Crystal, Space group, Method, Result
tetragonal HfRh₂IrB, "P4/mmm, #123", r2SCAN, average net Bader charge per Hf atom 1.94 e; average net Bader charge per Rh atom -0.54 e; average net Bader charge per Ir atom -0.92 e; average net Bader charge per B atom 0.06 e
monoclinic BiCdBr, "Cm, #8", r2SCAN shifted to the HSE06 gap + SOC, b-axis refractive index at 589 nm 2.94; real part of the refractive index at 589 nm with the electric field 52° off the a axis 2.99; refractive index at 589 nm at 24° to the c axis 3.46